Simulation summary

AuSn₂ (Pbca, no. 61); PBE; d_max from Au to its first coordination shell: 2.878 angstrom
CoAuGeSi (Pmn2₁, no. 31), biaxially strained by -2.4% in the (010) plane; PBEsol; d_max from Au to its first coordination shell: 2.951 angstrom; relative change in the (010) interplanar spacing: 2.916 %
Ni₂AuIn₃ (Cccm, no. 66), external pressure of 7.5 GPa; PBEsol; d_max from Au to its first coordination shell: 2.688 angstrom; relative change in volume ΔV/V_0: -5.557 %
Au3Ag2In2Sn2 (Imm2), -2.25% biaxial strain in the (100) plane; PBE; d_max from Au to its first coordination shell: 2.914 angstrom; relative change in the (100) interplanar spacing: 3.060 %
Au₃CuSn₄ (P2/m, no. 10), -1.5% axial strain in the [001] direction; r2SCAN; d_max from Au to its first coordination shell: 2.966 angstrom; mean ε_trans: 0.586 %
Au₂PbS₃ (Cc, no. 9), +1% axial strain in the [010] direction; PBE; d_max from Au to its first coordination shell: 2.313 angstrom
Pd₃Au₃Sn₂ (Pmm2, no. 25), external pressure of 8 GPa; r2SCAN; d_max from Au to its first coordination shell: 2.975 angstrom; relative change in volume ΔV/V_0: -4.824 %
Cs2Au2I3Cl3 (Fmm2), -1.2% uniaxial strain along [001]; PBE; d_max from Au to its first coordination shell: 2.705 angstrom; mean ε_trans: 0.263 %
CsAuAgCl3 (Ama2); PBE; d_max from Au to its first coordination shell: 2.332 angstrom
PtAuSn₈ (C222, no. 21), biaxially strained by -1.2% in the (010) plane; PBE; d_max from Au to its first coordination shell: 2.923 angstrom; relative change in the (010) interplanar spacing: 1.422 %
AuAg₂In₃ (Amm2, no. 38), -2% axial strain in the [100] direction; LDA; d_max from Au to its first coordination shell: 3.317 angstrom; mean ε_trans: 1.107 %
AuInSn (Amm2, no. 38), -1% axial strain in the [001] direction; r2SCAN; d_max from Au to its first coordination shell: 2.903 angstrom; mean ε_trans: 0.385 %
AuAg₂Sn (Pmm2, no. 25); PBEsol; d_max from Au to its first coordination shell: 3.067 angstrom
La₂IrAuSi₂ (Imm2, no. 44); PBEsol; d_max from Au to its first coordination shell: 2.501 angstrom
Au₂PdIn₃Sn₆ (Cm, no. 8), biaxially strained by +1.5% in the (100) plane; PBEsol; d_max from Au to its first coordination shell: 2.990 angstrom; relative change in the (100) interplanar spacing: -2.157 %
AuAg₂Cu₂In₇ (P2, no. 3), biaxially strained by -3% in the (001) plane; r2SCAN; d_max from Au to its first coordination shell: 3.728 angstrom